DFT results

r²SCAN predicts that tetragonal Zr5Rh4Pd in P4/mmm has a reflectance dip wavelength of 490 nm and a minimum reflectance of the dip of 30 %. r²SCAN gives ZnSnP14 in Pnma a 44 component of the elastic stiffness tensor in Voigt notation of 24.0 GPa, a 55 component of the elastic stiffness tensor in Voigt notation of 17.3 GPa and a 66 component of the elastic stiffness tensor in Voigt notation of 10.4 GPa. r²SCAN predicts that monoclinic Pd5Bi in C2/m has a real permittivity ε′ at 633 nm of -8.7 and an Im(ε) at 633 nm of 21. r²SCAN+U+rVV10 shifted to the HSE06 gap gives tetragonal K2WBr6 in I4/m a refractive index extrapolated to infinite wavelength of 2.09, an ion-clamped dielectric constant of 4.35, a n(589 nm) of 2.19, a double refraction at long wavelengths of 0.184, a Δn at 589 nm of 0.261 and a direct-transition absorption onset at α = 1 × 10⁴ cm⁻¹ of 1.67 eV. r²SCAN+U gives monoclinic CdInVF6 in C2 an effective electron mass at 17° to the [101] direction of 10 mₑ, an electron mass parallel to the b-axis of 30 mₑ and an effective electron mass at 18° to the [10−1] direction of 31 mₑ. r²SCAN gives rhombohedral Cu3ZnGe in R-3m a CIELAB lightness L* of 88, an a* (CIELAB colour) of 1, a b* of 6 and a colour coordinate C* (CIELAB) of 6. r²SCAN+rVV10 predicts that CsHg2S2Cl in Pmmn has a modulus of the chlorine nuclear quadrupole coupling e²Qq/h of 1.91 MHz and a highest Cl NQR frequency of 1.03 MHz. r²SCAN predicts that tetragonal TaPt2Zn in P4/mmm has a real permittivity ε′ at 633 nm of -2.0 and an Im(ε) at 633 nm of 22. r²SCAN gives hexagonal Y3Ag3Zn2 in P-62m a crystal density of 6.80 g/cc. r²SCAN gives monoclinic Li3PaS4 in P2/c a hole effective mass along [101] of 1.0 mₑ, a hole effective mass along [010] of 1.1 mₑ and a mh* at 3° from [10−1] of 9.6 mₑ. r²SCAN gives orthorhombic ZnGa in Cmcm a 11 component of the elastic stiffness tensor in Voigt notation of 127 GPa, a 12 component of the elastic stiffness tensor in Voigt notation of 39.5 GPa, a 13 component of the elastic stiffness tensor in Voigt notation of 70.0 GPa, a 22 component of the elastic stiffness tensor in Voigt notation of 132 GPa, a 23 component of the elastic stiffness tensor in Voigt notation of 55.4 GPa and a 33 component of the elastic stiffness tensor in Voigt notation of 81.9 GPa. r²SCAN predicts that monoclinic Ni3Cu2Ga2 in C2/m has a 44 component of the elastic stiffness tensor in Voigt notation of 67.6 GPa, a 55 component of the elastic stiffness tensor in Voigt notation of 49.7 GPa, a 66 component of the elastic stiffness tensor in Voigt notation of 103 GPa, a 15 component of the elastic stiffness tensor in Voigt notation of -50.5 GPa, a 25 component of the elastic stiffness tensor in Voigt notation of 21.1 GPa and a 35 component of the elastic stiffness tensor in Voigt notation of 25.3 GPa. HSE06 gives Er-124 (Ba2ErCu4O8) (remark: 4f levels left out) a calculated band-gap energy of 0.0 eV. r²SCAN gives monoclinic Ti5Cu2Ga5 in C2/m a 11 component of the elastic stiffness tensor in Voigt notation of 224 GPa, a 12 component of the elastic stiffness tensor in Voigt notation of 60.8 GPa, a 13 component of the elastic stiffness tensor in Voigt notation of 70.2 GPa, a 22 component of the elastic stiffness tensor in Voigt notation of 231 GPa, a 23 component of the elastic stiffness tensor in Voigt notation of 109 GPa and a 33 component of the elastic stiffness tensor in Voigt notation of 202 GPa. HSE06 predicts that K3TbBi2Te6 in C2/m (remark: 4f levels left out) has a calculated smallest direct gap of 2.48 eV. r²SCAN gives tetragonal Ni2Pt3Cu in P4/mmm (remark: metallic, and in good metals electrons carry most of the heat) a B/G ratio of 2.52, a longitudinal sound velocity of 4.63 km/s, a sound velocity vT (shear mode) of 2.36 km/s, a mean sound velocity vm of 2.64 km/s, a Debye temperature (ΘD) of 333 K and a minimum lattice thermal conductivity of 0.93 W/(m·K). r²SCAN predicts that CaPt4Zn4 in P42/nmc has a real permittivity ε′ at 633 nm of -2.0 and an Im(ε) at 633 nm of 16. r²SCAN predicts that monoclinic AgAuZn2 in Cm has a DOS(EF) of 0.23 per eV per atom. r²SCAN gives tetragonal Sr2Ni4InSn3 in P-4m2 an E_f of -0.4 eV/atom. r²SCAN predicts that La6Ag5Ga in Immm has an unscreened plasma frequency of 2.96 eV, an RMS Fermi velocity of 3.28 ×10⁵ m/s, a figure of merit ρ0λ of 20.2 ×10⁻¹⁶ Ω m², a minimum plasma frequency of 2.78 eV, a highest plasma frequency ωp in any direction of 3.13 eV and a ρ × λ (best axis) of 18.6 ×10⁻¹⁶ Ω m². r²SCAN gives orthorhombic NiPdAuIn in Pmmm an average Bader volume of Ni of 12.4 Å3, an average Bader volume of Pd of 16.3 Å3, an average Bader volume of Au of 18.9 Å3 and an average Bader volume of In of 14.6 Å3. HSE06 gives orthorhombic KGdTe2O8 in Cmcm a calculated band-gap energy of 3.4 eV. r²SCAN+rVV10 predicts that tetragonal AgAu2AlTe4 in I-42m has a normalized first moment of the occupied Te 5s projected density of states about EF of -11.57 eV, a Te 5p orbital occupancy per atom of 4.4 and a normalized first moment of the occupied Te 5p projected density of states about EF of -3.00 eV. HSE06 gives RaBiPtO6 in P312 a calculated smallest direct gap of 1.35 eV.